Computed values

Within HSE06 on r2SCAN geometries, a Ga atom (bonded to 5 O; 3.46 Å from the defect) at an O vacancy (charge 0; the missing O was bonded to 3 Ga; nearest metals Ga at 1.5 Å, Ga at 1.6 Å, Ga at 2.6 Å, Ga at 3.5 Å and Zn at 3.5 Å) in a-InGaZnO (In:Ga:Zn = 1:4:1) (remark: such values missed their lab check; a learned potential made the glass) is found to have a C_Q (e²qQ/h) of ⁷¹Ga of -16.2 MHz.
A Ga atom (bonded to 4 O; 3.73 Å from the defect) at an O vacancy holding one H (charge -1; as H on metal; the missing O was bonded to 1 In, 1 Ga and 1 Zn; nearest metals Ga at 1.5 Å, In at 1.8 Å, Zn at 2.1 Å, In at 3.6 Å and In at 3.6 Å) in a-InGaZnO (In:Ga:Zn = 2:1:1) was studied in HSE06 on r2SCAN geometries (remark: such values missed their lab check; a learned potential made the glass; it may ionize in a larger cell; metals trap two of the electrons, and in HSE06 such forms are almost never as stable as charge +1), where its C_Q (e²qQ/h) of ⁷¹Ga equals -16.9 MHz.
A Ga atom (bonded to 5 O; 2.23 Å from the defect) at an O vacancy (charge +2; the missing O was bonded to 1 In and 2 Ga; nearest metals Ga at 2.1 Å, Ga at 2.2 Å, In at 2.9 Å, In at 3.3 Å and Ga at 3.4 Å) in amorphous oxide of In and Ga in the atomic ratio 1:2 was studied in r2SCAN meta-GGA (remark: such values missed their lab check; a learned potential made the glass), where its C_Q (e²qQ/h) of ⁷¹Ga equals 10.7 MHz and its quadrupolar asymmetry parameter ηQ equals 0.64.
Within r2SCAN meta-GGA, a Ga atom (with a share of the trapped electrons; neighbours O at 1.89, 1.89 and 1.94 Å; nearest metal Ga at 2.39 Å; 2.52 Å from the defect) at an O vacancy (charge 0; the missing O was bonded to 3 Ga; nearest metals Ga at 1.6 Å, Ga at 2.5 Å, Zn at 2.6 Å, Ga at 2.6 Å and Ga at 3.3 Å) in amorphous In-Ga-Zn oxide (In:Ga:Zn = 1:3:2) (remark: such values missed their lab check; a learned potential made the glass) is found to have a C_Q (e²qQ/h) of ⁷¹Ga of -24.0 MHz and a quadrupolar asymmetry parameter ηQ of 0.40.
Within LAK on r2SCAN geometries, a Ga atom (bonded to 5 O; to 4 O without the defect; 3.36 Å from the defect) at an O vacancy holding two H (charge 0; as two H on metals; the missing O was bonded to 2 In and 1 Zn; nearest metals Zn at 2.0 Å, In at 2.1 Å, Zn at 2.9 Å, In at 3.1 Å and Zn at 3.4 Å) in a-InGaZnO (In:Ga:Zn = 2:1:2) (remark: such values missed their lab check; a learned potential made the glass; includes a lasting rearrangement of the glass) is found to have a C_Q (e²qQ/h) of ⁷¹Ga of -13.0 MHz.
Within r2SCAN meta-GGA, a Ga atom (bonded to 4 O; 3.94 Å from the defect) at an O vacancy holding two H (charge +2; as one H on metal and a hydroxyl; the missing O was bonded to 2 Ga and 1 Zn; nearest metals Ga at 1.7 Å, Zn at 2.0 Å, Ga at 2.9 Å, Zn at 3.0 Å and Ga at 3.3 Å) in amorphous Ga-Zn oxide (Ga:Zn = 1:5) (remark: such values missed their lab check; a learned potential made the glass) is found to have a C_Q (e²qQ/h) of ⁷¹Ga of -11.9 MHz and a quadrupolar asymmetry parameter ηQ of 0.52.
A Ga atom (bonded to 4 O; 3.35 Å from the defect) at an O vacancy with one H 2.1 Å away (charge -1; as H on metal; the missing O was bonded to 2 In, 1 Ga and 1 Zn; the metals nearest to the vacant site are In at 1.3 Å, In at 2.1 Å, Ga at 2.3 Å, Zn at 2.7 Å and Ga at 3.4 Å) in InGaZnO4 (amorphous, quench rate = 3 K/ps) was studied in r2SCAN meta-GGA (remark: such values missed their lab check; a learned potential made the glass; metals trap two of the electrons, and in HSE06 such forms are almost never as stable as charge +1), where its C_Q (e²qQ/h) of ⁷¹Ga equals -21.0 MHz and its quadrupolar asymmetry parameter ηQ equals 0.72.
Within LAK on r2SCAN geometries, a Ga atom (bonded to 5 O; 2.49 Å from the defect) at interstitial H (charge +1; as a hydroxyl; nearest metals Ga at 2.5 Å, In at 2.7 Å, In at 2.8 Å, Ga at 3.1 Å and In at 3.1 Å) in amorphous In-Ga oxide (In:Ga = 2:1) (remark: such values missed their lab check; a learned potential made the glass; includes a lasting rearrangement of the glass; the sign means little, as η is near 1) is found to have a C_Q (e²qQ/h) of ⁷¹Ga of 14.3 MHz.
A Ga atom (neighbours O at 1.82, 1.85, 1.88 and 1.90 Å; nearest metal Zn at 2.90 Å; 2.59 Å from the defect) at interstitial H (charge +1; as a hydroxyl; nearest metals Ga at 2.6 Å, In at 2.6 Å, In at 2.8 Å, In at 3.0 Å and In at 3.3 Å) in a-InGaZnO (In:Ga:Zn = 4:1:1) was studied in HSE06 on r2SCAN geometries (remark: such values missed their lab check; a learned potential made the glass; the structure isn't a minimum in HSE06; includes a lasting rearrangement of the glass), where its C_Q (e²qQ/h) of ⁷¹Ga equals 21.3 MHz and its quadrupolar asymmetry parameter ηQ equals 0.40.
Within HSE06 on r2SCAN geometries, a Ga atom (bonded to 5 O; to 4 O without the defect; 2.60 Å from the defect) at interstitial H (charge +1; as a hydroxyl; nearest metals Ga at 2.3 Å, Ga at 2.6 Å, Ga at 2.7 Å, Ga at 3.1 Å and Ga at 3.3 Å) in amorphous Ga-Zn oxide (Ga:Zn = 2:1) (remark: such values missed their lab check; a learned potential made the glass; includes a lasting rearrangement of the glass) is found to have a C_Q (e²qQ/h) of ⁷¹Ga of -24.6 MHz.
Within r2SCAN meta-GGA, a Ga atom (bonded to 4 O; 3.44 Å from the defect) (the lower in coupling of 2 such) at an O vacancy with one H 2.2 Å away (charge -1; as H on metal; the missing O was bonded to 3 Ga; the metals nearest to the vacant site are Ga at 1.5 Å, Ga at 1.6 Å, Ga at 2.2 Å, In at 3.2 Å and Ga at 3.4 Å) in amorphous oxide of In and Ga in the atomic ratio 1:5 (remark: such values missed their lab check; a learned potential made the glass; metals trap two of the electrons, and in HSE06 such forms are almost never as stable as charge +1; the sign means little, as η is near 1) is found to have a C_Q (e²qQ/h) of ⁷¹Ga of -8.6 MHz and a quadrupolar asymmetry parameter ηQ of 0.98.
A Ga atom (bonded to 4 O; 2.57 Å from the defect) at an O vacancy (charge +2; the missing O was bonded to 2 Ga and 1 Zn; nearest metals Ga at 1.7 Å, Ga at 2.0 Å, Zn at 2.3 Å, Ga at 2.6 Å and Ga at 2.7 Å) in amorphous oxide of Ga and Zn in the atomic ratio 1:1 was studied in r2SCAN meta-GGA (remark: such values missed their lab check; a learned potential made the glass; the sign means little, as η is near 1), where its C_Q (e²qQ/h) of ⁷¹Ga equals 27.5 MHz and its quadrupolar asymmetry parameter ηQ equals 0.96.